Computed values

HISS predicts that NbCoGa₂ in No. 123 (remark: without LO-TO splitting) has a maximum zone-center phonon frequency (no LO-TO splitting) of 250 cm-1.
HISS predicts that ordered CaS₀.₇₅Se₀.₂₅ in No. 123 (at a pressure of 1 GPa) has a theoretical lowest direct band-gap energy E_dir of 3.667 eV.